wurtzite AlN co-doped with Zn (8.33% of cation sites) and Zr (8.33% of cation sites), (0001) film at +1% biaxial strain, one quasi-random Al40Zn4Zr4N48 cell, lowest unconstrained path found for polarization reversal in 48 formula units / r2SCAN meta-GGA (remark: not checked against measurements) / polarization switching barrier 78.0 meV per formula unit
rutile SnO2 in P42/mnm, vanadium (V, which isn't a vacancy) on Sn's site, charge 0, spin 1/2, about D2h symmetry, nucleus: V with 6 O at 1.95 to 1.97 Å, part of the defect and with the most spin / r2SCAN on HSE06 geometries / spin density integrated over the atom's Voronoi cell 1.006 electrons
clean W(110) surface, band of the scissor of CH2 bonded to C and Ru (mixed with the C-C stretch of CH2 bonded to C and Ru; 2 modes per cell) at the reacting site after the step Ru(dmbd)(CO)3 → Ru(dmbd)(CO)2* + CO* (dmbd = 2,3-dimethylbutadiene), 1.1 nm² cell / GGA-PBEsol (remark: not checked against measurements; the product may have lower forms) / IR band intensity per simulation cell (electric field along the surface normal) 0.0 km/mol
Ge(110), with one H on each top Ge atom, etch step (*Ge)(*GeH)Ge(OH)2 + HF(g) → (*Ge)GeF(OH)2 + *GeH2 (HF breaking the Ge-Ge chain bond; once the site has reacted with 1 H2O), 1.36 nm² cell / r2SCAN+rVV10 / interatomic distance between the newly bonded Ge and F atoms in the product 1.80 angstrom / interatomic distance between the newly bonded Ge and H atoms in the product 1.52 angstrom
Al(CH3)3* → Al(CH3)2* + CH3* on CO-precovered (6.6 nm⁻²) Al/Co-terminated CoAl(110), 0.91 nm² cell / optB88-vdW//rev-vdW-DF2 (remark: the same calculation in rev-vdW-DF2 missed its lab check on clean surfaces' barriers; the layer rearranges into a higher form than its reference, and a lower one may exist; no saddle, as the path falls straight to the products; DFT didn't follow the whole path) / energy at the proposed path's maximum minus that of the non-interacting adsorbed products 0.99 eV / barrier along the proposed path, relative to the gas-phase reactant -0.68 eV
solid Fe(C6H6NO2)3 (C6H6NO2 has SMILES CC(=O)C(C#N)=C(C)[O-]), molecular crystal, space group P21/c, 8 formula units per primitive cell / rev-vdW-DF2 (remark: this method missed its lab check on differences between like compounds; this functional's sublimation energies depend on the pseudopotentials) / electronic energy change on sublimation (no vibrational terms) 180.8 kJ mol⁻¹ / sublimation enthalpy at 298 K from the static energy with a −2RT correction 175.9 kJ mol⁻¹ / crystal dissociation energy into unrelaxed monomers 191.8 kJ mol⁻¹ / energy of the gas-phase optimised molecule relative to the isolated molecule in its crystal conformation -11.0 kJ mol⁻¹
C-type yttrium oxide, nitrogen replacing oxygen neighboring nitrogen replacing oxygen (NO–NO), charge -1, spin 1/2, about C2 symmetry, nucleus: Y with 1 N at 2.29 Å and 5 O at 2.29 to 2.34 Å, 2.29 Å from the atom with the most spin, mean of 2 alike / HSE06 hybrid DFT (remark: this charge is never the stable one) / spin density integrated over the atom's Voronoi cell -0.003 electrons / site-projected net spin of s character (PAW sphere) -0.001 electrons / PAW-sphere p spin population of the atom -0.002 electrons / N_d↑ − N_d↓ in the atom's PAW sphere -0.003 electrons / f-orbital spin population in the atom's PAW sphere 0.001 electrons
fcc Cu Σ7(321)[-111] symmetric tilt GB with Si solute, 1.05 solute atoms per nm² / RPBE (remark: the same calculation in r2SCAN missed its lab check) / impurity segregation energy at its preferred segregation site, relative to its preferred site in bulk copper (negative if bound) -0.38 eV
glassy GeSe, reaction Ge-Se + CH3OH → Ge-OCH3 + H-Se of one molecule with one Ge-Se bond, at one 2.58 Å bond picked as typical, with the attacked Ge bonded to 2 Se and 1 Ge, and the leaving Se to 3 Ge at angles of 92° and 93° to the bond / r2SCAN on r2SCAN+rVV10 geometries (remark: barely checked against measurements; a learned potential made the glass; other bonds change too; probably about 0.2 eV too low, to judge by coupled cluster on molecules) / activation energy relative to the molecule's lowest-energy state next to the bond 1.95 eV
a-In–Ga–Zn–O with cation ratio In:Ga:Zn = 1:1:2, 15 O atoms (those within 4 Å of the defect) at an O vacancy holding one H (charge -1; as H on metal; the missing O was bonded to 1 In, 1 Ga and 2 Zn; nearest metals In at 1.7 Å, Zn at 2.1 Å, Zn at 2.2 Å, Ga at 2.6 Å and Ga at 3.5 Å) / r2SCAN meta-GGA (remark: not checked against measurements; a learned potential made the glass; metals trap two of the electrons, and in HSE06 such forms are almost never as stable as charge +1; without the cell's charged background, about 0.2 eV higher per unit of positive charge) / average defect-induced change in the initial-state O 1s binding energy of the same atoms -0.13 eV
4H-silicon carbide, technetium replacing silicon (TcSi), 4H polytype, charge 0, spin 1/2, on the quasi-cubic site of Si, about C1 symmetry, nucleus: Si with 4 C at 1.88 to 1.90 Å, 3.02 Å from the atom with the most spin / HSE06 hybrid DFT (remark: the isotropic part lacks core polarization) / ²⁹Si principal hyperfine coupling constant (smallest in magnitude) -45.3 MHz / ²⁹Si hyperfine parameter A_2 (principal values ordered by magnitude) -46.0 MHz / silicon-29 hyperfine interaction along the principal axis of strongest coupling -56.1 MHz
hexagonal aluminum nitride (AlN) in P63mc, No. 186, Al-site Ni at an a+c mixed threading dislocation (TMD), Burgers vector 1/3⟨11-23⟩, line along [0001], glide plane (1-100), lowest core structure found, one defect per 10.0 Å of line / r2SCAN meta-GGA (remark: not checked against measurements) / ε(0/-1) − E_VBM,bulk at the core 2.08 eV / ε(-1/-2) − E_VBM,bulk at the core 2.91 eV / (+1/0) transition level above the bulk valence band maximum for the defect in bulk material 0.08 eV / (0/-1) transition level above the bulk valence band maximum for the defect in bulk material 2.02 eV / (-1/-2) transition level above the bulk valence band maximum for the defect in bulk material 4.18 eV
clean InAs(001)-β2(2×4), reaction H2O(g) → OH* + H* (dissociative adsorption) at the two atoms of one dimer (bare As and bare As), the dimer is a top one, 2.96 nm² cell / RPBE//r2SCAN+rVV10 (remark: r2SCAN+rVV10 missed its lab check on barriers; a higher saddle may lie on the way) / energy of the transition state above the separated reactants 2.07 eV / backward reaction barrier 0.65 eV
one H captured at an O vacancy in the amorphous phase of In2O3 (cells of 150 atoms), Fermi level at the conduction band minimum, against ½O2 and ½H2 / HISS (remark: a learned potential made the glass; not checked against measurements; some of its traps are shallow in r2SCAN, and may ionise in a larger cell) / σ(E_f) over sites, q = -1 1.02 eV
HCl(ad) → Cl(ad) + H(ad) on the Si-terminated Mo3Si(110) slab pre-dosed with 8.9 C per nm², 1.35 nm² cell / r2SCAN+rVV10//rev-vdW-DF2 (remark: the same calculation in rev-vdW-DF2 missed its lab check on clean surfaces' barriers; the surface itself rearranges; may include a further rebuilding of the surface; any barrier to entering the layer is left out) / energy of the activated complex relative to the reactant in the gas phase -0.12 eV
the aqueous cleavage of the Si-O bond of Si(CH3)3-OSi(OH)3 (a cluster model of a silylated oxide or low-k film) by H3PO4 with H3O⁺, 3 further explicit waters, etchant at 1 mol/L, its parts already together, direct path with no adduct / r2SCAN-D4/SMD//B3LYP-D4 (remark: this method missed its lab check; the change with temperature is unreliable) / base-10 logarithm of the per-bond Eyring rate in s⁻¹ at 80 °C and a pre-associated etchant concentration of 1 mol L⁻¹ -5.0 / base-10 logarithm of the per-bond Eyring rate in s⁻¹ at 160 °C and a pre-associated etchant concentration of 1 mol L⁻¹ -3.6
SiH3N(CH3)2 adsorbed on the Ru/Si-terminated (110) facet of RuSi with CsCl-type structure at an O precoverage of 12.3 per nm², 0.97 nm² cell / optB88-vdW//rev-vdW-DF2 (remark: the same calculation in rev-vdW-DF2 missed its lab check on clean surfaces; the surface itself rearranges; the layer rearranges into a lower form than its reference; an adsorbed state may be short-lived; it may split as it lands; the search may have missed a lower arrangement of the layer; may include a further rebuilding of the surface; it binds differently on the clean surface) / coverage-induced change in adsorption energy from the clean surface (positive if weaker) 1.34 eV
gas-phase dissociative ionization e⁻ + Nb(O)H(OiPr)2 → NbO(OiPr)2⁺ + H + 2 e⁻ / ωB97M-V//ωB97X-D3(BJ) (remark: not checked against measurements) / thermochemical reaction threshold ΔE(0 K) 10.06 eV
tetragonal iridium oxide (IrO2) in P42/mnm, No. 136, I_{i} diffusion, in the fastest direction, along [001] / r2SCAN+rVV10 + harmonic transition-state theory on rescaled r2SCAN geometries and vibrations (remark: not checked against measurements; the small cell strains the interstitial, raising its energy; in at least one functional the barrier is too small to resolve; most of the impurity would be trapped at vacancies, so a measured diffusivity would be lower; reaching this path from the most stable site may cost more) / log10 of the diffusion coefficient in m²/s at 100 °C -8.5 / log10 of the diffusion coefficient in m²/s at 400 °C -7.8 / log10 of the diffusion coefficient in m²/s at 800 °C -7.5 / effective activation energy of diffusivity, −k_B d(ln D)/d(1/T), at 400 °C 0.11 eV / common logarithm of the diffusion frequency factor D₀ in m²/s at 400 °C -7.0
a-In–Ga–Zn–O with cation ratio In:Ga:Zn = 3:2:1, nearest metal to an H on metal at interstitial H (charge -1) / HSE06 ΔSCF on r2SCAN geometries (remark: not checked against measurements; a learned potential made the glass; without the cell's charged background, about 0.2 eV higher per unit of positive charge; some sites include a lasting rearrangement of the glass; most sites probably have a lower form) / lowest shift in Zn 2p core-electron binding energy (ΔCEBE) among 7 zinc sites, measured from the zinc mean in the defect-free film -0.42 eV / Zn 2p BE shift vs. the defect-free film's Zn mean (highest of 7 sites occupied by Zn) 0.26 eV
gas-phase dissociative ionization e⁻ + SbCl2(NHtBu) → SbCl(NHtBu) + Cl⁺ + 2 e⁻ / CCSD(T)//ωB97X-D3(BJ) (remark: not checked against measurements) / thermochemical reaction threshold ΔE(0 K) 16.39 eV
antiferrodistortive strontium titanate, osmium replacing titanium (OsTi), net spin 2 μB at charge +2 and 3 μB at charge +1 / DD-r2SCAN (remark: depends on the cell's size; may include a distortion of the host itself; such values missed their lab check) / vertical emission energy for radiative capture of an electron by the defect in charge state +2 1.45 eV / E_abs for electron photoemission to the conduction band from q = +1 (vertical) 3.24 eV / vertical emission energy for radiative hole capture at charge state +1 0.52 eV / vertical optical transition energy for hole ionization at q = +2 2.30 eV
gallium arsenide (GaAs), copper replacing gallium (CuGa), net spin 2 μB at charge 0 and 1 μB at charge -1 / HISS (remark: such values missed their lab check) / energy released on relaxing charge state 0 from the equilibrium geometry of charge state -1 to its own 0.09 eV / Huang–Rhys factor S for relaxation in charge state 0 from the geometry of charge state -1 5.9 / effective vibrational energy ħΩ of the charge 0 state along the 0/-1 configuration coordinate 14 meV / energy released on relaxing charge state -1 from the equilibrium geometry of charge state 0 to its own 0.11 eV / Huang–Rhys factor S for relaxation in charge state -1 from the geometry of charge state 0 6.7 / effective vibrational energy ħΩ of the charge -1 state along the 0/-1 configuration coordinate 15 meV
non-crystalline In-Ga oxide of metal composition In:Ga = 1:5, O atom (bonded to 1 In and 2 Ga; 3.03 Å from the defect) at an O vacancy (charge 0; the missing O was bonded to 1 In and 2 Ga; nearest metals Ga at 1.5 Å, Ga at 1.7 Å, In at 2.2 Å, Ga at 3.5 Å and Ga at 3.6 Å) / HSE06 on r2SCAN geometries (remark: such values missed their lab check; a learned potential made the glass) / ¹⁷O quadrupolar coupling constant C_Q 4.61 MHz
m-zirconia, nickel replacing zirconium (NiZr), charge -1, spin 1/2, about C1 symmetry, nucleus: Ni with 6 O at 1.86 to 2.19 Å, part of the defect and with the most spin / PBEsol on HSE06 geometries (remark: not checked against measurements) / ⁶¹Ni quadrupole coupling constant -32.5 MHz
the gas-phase dissociative ionization e⁻ + TeH(NHtBu) → TeH + NHtBu⁺ (rearranged) + 2 e⁻ / CCSD(T)//ωB97X-D3(BJ) (remark: not checked against measurements) / thermochemical reaction threshold ΔE(0 K) 7.00 eV
bare rutile GeO2(110), ordered monolayer of the phosphonic acid C6H7O3P (R-PO(OH)2 → RPO3H* + H*, R = phenyl, H* on a surface anion), 4.2 molecules per nm², 3 per cell / rev-vdW-DF2 (remark: this kind of calculation missed its lab check; sensitive to the slab's thickness; such changes were mostly too negative; not every molecule is bonded to the surface; protons moved, so the layer isn't quite the equation's product) / coating-induced work function change Δφ from the vacuum level shift under flat-band conditions -3.04 eV
gas-phase dissociative ionization e⁻ + Sb(SiMe3)Cl2 → Sb(SiMe3)Cl + Cl⁺ + 2 e⁻ / B2GP-PLYP-D3(BJ)//ωB97X-D3(BJ) (remark: not checked against measurements) / thermochemical reaction threshold ΔE(0 K) 16.21 eV
SiO2 on strained Si0.75Ge0.25(001), lattice-matched in-plane to Si, Si dangling bond (backed by two Si and one Ge, a centre of the Pb family) with added CH3 near the interface, 0.9 Å into the Si0.75Ge0.25 from interface 1 / HSE06 hybrid DFT (remark: one site in one model; the site was built around H, so may be tight; a lower structure may be missing; its depth differs with its charge; not checked against measurements) / passivation reaction energy (negative if exothermic) exchanging atoms with graphite and H2 molecules (Fermi level at mid-gap of Si0.75Ge0.25) -1.82 eV / energy of passivation by CH4 with release of 1/2 H2 (exothermic if negative), Fermi level at mid-gap of Si0.75Ge0.25 -0.45 eV
antipolar orthorhombic Pbca Hf0.5Zr0.5O2 with a gadolinium cation fraction of 12.5% and a compensating oxygen-vacancy concentration of 3.12% of O sites, clamped to the polar phase's (111) plane at -2% biaxial strain, in its own lowest orientation, one quasi-random Hf14Zr14Gd4O62 cell / r2SCAN+rVV10 / average QTAIM atomic charge of Gd 2.21 e / average QTAIM atomic charge of Hf 2.72 e / average QTAIM atomic charge of Zr 2.68 e / average QTAIM atomic charge of O -1.36 e
Ga vacancy near the SiO2/Al0.25Ga0.75N interface, polar faces, 1.2 Å into the Al0.25Ga0.75N from interface 2, the N face, (000-1), of Al0.25Ga0.75N against SiO2, at a site bonded to 4 N / TASK (remark: one site in one model; one charge is only metastable; the defect moves or rebonds away from this site; includes a wider rearrangement of the stack; not converged with the cell's size; the same calculation in HSE06 missed its lab check) / (+4/+3) charge transition level above the VBM of Al0.25Ga0.75N -0.01 eV
the aqueous cleavage of the Si-N bond of SiF3-NHSi(CH3)3 (a cluster model of SiCN) by F⁻, 3 further explicit waters, etchant at 1 mol/L, associative path / ωB97M-V/SMD//B3LYP-D4 (remark: this method missed its lab check; ωB97M-V's Si-N barriers are far below those from measured etch rates) / Gibbs free energy barrier at 25 °C (largest rise from the reactants or any preceding minimum) 45.7 kJ mol⁻¹ / log10 of the per-bond transition state theory rate in s⁻¹ at 25 °C in 1 M etchant 4.8 / log_10 of the per-bond second-order Eyring rate constant (M⁻¹ s⁻¹) at 25 °C in the dilute limit 7.8